{"compound": "bare RuAl(110)", "system": "surface Ru atom (bonded to 6 Al and 4 Ru, and to Si and I of the adsorbate; 0.2 Å above the adsorbate-free surface's top heavy atom) beside reacted SiH2I2 (split into SiH (on Ru), H (on Ru), I (on Ru) and I (on Al and Ru)), coverage 1.00 per nm²", "method": "PBEsol ΔSCF on r2SCAN+rVV10 geometries", "remark": "its lab check passed, but had no case like this; other products may be lower", "ΔEB(Ru 3d5/2) relative to the substrate line [eV]": 0.39}
{"compound": "gas-phase oxidative addition MoCp(CO)(NO) + CH3OH → MoH(CH3O)Cp(CO)(NO)", "method": "transition-state theory with Eckart tunneling on r2SCAN-D4//ωB97X-D3(BJ) (ωB97X-V for some structures)", "remark": "the same calculation in ωB97M-V missed its lab check on rates; may be far slower at low pressure", "log10 rate constant (cm3 molecule-1 s-1, 100 °C, high-P limit)": -10.7, "log10 rate constant (cm3 molecule-1 s-1, 200 °C, high-P limit)": -11.5, "log10 rate constant (cm3 molecule-1 s-1, 300 °C, high-P limit)": -12.1, "log10 rate constant (cm3 molecule-1 s-1, 400 °C, high-P limit)": -12.4}
{"compound": "the reaction CHCHCO* + O* → CCHCO* + OH* on Rh(111)", "method": "harmonic transition-state theory on rev-vdW-DF2", "remark": "this method missed its lab check on barriers", "log10 of the forward rate constant in s⁻¹ at 200 °C, per site at unit coverages": 0.2, "log10 of the forward rate constant in s⁻¹ at 300 °C, per site at unit coverages": 2.5, "log10 of the forward rate constant in s⁻¹ at 400 °C, per site at unit coverages": 4.1, "base-10 logarithm of the per-site reverse rate constant in s⁻¹ at 300 °C and unit coverages": 4.3}
{"compound": "gas-phase dissociative electron attachment e⁻ + Mo(MeCp)(CO)(NO) → Mo(CO)(NO)⁻ + MeCp", "method": "ωB97M-V//ωB97X-D3(BJ)", "remark": "not checked against measurements; spin-contaminated", "thermochemical threshold Eth(0 K) [eV]": 3.39}
{"compound": "gas-phase dissociative ionization e⁻ + MoCp2Br → MoCpBr⁺ + Cp + 2 e⁻", "method": "r2SCAN-D4//ωB97X-D3(BJ)", "remark": "not checked against measurements", "thermochemical threshold Eth(0 K) [eV]": 9.91}
{"compound": "gas-phase reaction ZnH(SH) → ZnH + SH", "method": "a collision-limit estimate on PBE0-D3(BJ)", "remark": "not checked against measurements", "upper bound on log10(k∞/s⁻¹) at 200 °C": -22.4, "upper bound on log10(k∞/s⁻¹) at 300 °C": -15.6, "upper bound on log10(k∞/s⁻¹) at 400 °C": -10.8}
{"compound": "stack of SiO2 on 4H-SiC(11-20)", "system": "interface number 1", "method": "TASK", "remark": "one small model of the interface; the same calculation in HSE06 missed its lab check", "valence band offset (VBM of 4H-SiC less that of amorphous SiO2) [eV]": 2.23, "conduction band offset (CBM of amorphous SiO2 less that of 4H-SiC) [eV]": 3.31}
{"compound": "water-solvated [Hf(C₆H₅O₇)(OH)(H₂O)₃] complex", "system": "distorted capped trigonal prismatic, singlet, ligand bound by 1 alcohol O and 2 carboxyl O, protonated at carboxyl O; ligand, in any protonation state: citrate", "method": "ωB97M-V/SMD//B3LYP-D4 with no outer waters", "highest occupied MO energy [eV]": -9.803, "LUMO energy (may be a diffuse state) [eV]": 0.550, "implicit-solvent free energy of solvation [kJ/mol]": -339.3, "μ [D]": 22.39}
{"compound": "a-In–Ga–Zn–O with cation ratio In:Ga:Zn = 1:2:1", "system": "O atom (bonded to 3 In; 3.46 Å from the defect) at an O vacancy (charge 0; the missing O was bonded to 1 In, 2 Ga and 1 Zn; nearest metals Ga at 1.6 Å, In at 1.7 Å, Ga at 2.1 Å, Zn at 2.5 Å and Zn at 3.6 Å)", "method": "r2SCAN", "remark": "such values missed their lab check; a learned potential made the glass", "nuclear quadrupole coupling constant C_Q of ¹⁷O [MHz]": 5.91, "electric field gradient asymmetry parameter": 0.17}
{"compound": "a-Al₂O₃ with an OH site density of 7.2 sites/nm²", "system": "reaction O-[C3H9Si]* + MoO2Cl2 → O-MoOCl2(O[C3H9Si])* at a full inhibitor layer of chlorotrimethylsilane (bound by SiMe3Cl + H* → SiC3H9* + HCl; 2.7 per nm²), 1.11 nm² supercell, gas pressure 10 Pa", "method": "transition-state theory on r2SCAN+rVV10", "remark": "not checked against measurements; one patch of a glass that a learned potential made; the slab has a lower form; with estimated vibrations", "base-10 logarithm of the Arrhenius A factor for reaction from the adsorbed precursor state in s⁻¹ at 400 °C": 13.2, "log10(k/s⁻¹) from the adsorbed state at 400 °C": 1.9}
{"compound": "Hf₀.₅Zr₀.₅O₂ in the monoclinic P21/c phase, La substituting on 12.5% of cation sites and F on 6.25% of anion sites", "system": "unstressed, disorder represented by a single Hf₁₄Zr₁₄La₄O₆₀F₄ quasirandom cell", "method": "r2SCAN+rVV10", "remark": "not checked against measurements", "min(apc, bpc, cpc) [Å]": 5.228, "pseudocubic lattice parameter bpc, with apc ≤ bpc ≤ cpc [Å]": 5.231, "longest edge of the pseudocubic cell [Å]": 5.385}
{"compound": "In-Zn-O in the amorphous phase (In:Zn at. ratio 5:1)", "system": "Zn atom (neighbours O at 1.94, 1.98 and 2.05 Å; H at 1.73 Å; nearest metal Zn at 3.07 Å; 1.73 Å from the defect) at an O vacancy holding two H (charge +2; as one H on metal and a hydroxyl; the missing O was bonded to 4 In and 1 Zn; nearest metals Zn at 2.0 Å, In at 2.3 Å, In at 2.6 Å, In at 2.7 Å and In at 2.8 Å)", "method": "HSE06 ΔSCF on r2SCAN geometries", "remark": "not checked against measurements; a learned potential made the glass; without the cell's charged background, about 0.2 eV higher per unit of positive charge", "EB(Zn 2p) − ⟨EB(Zn 2p, defect-free film)⟩ [eV]": 0.44}